DFT results

the RPA on a reaction (on r²SCAN's orbitals, with some energies from r²SCAN) run on Pd3Cu5 [Cmmm] (remark: with the correction of another form of a product) finished: energy given off on taking up solid S by the RPA = 0.67 eV per S atom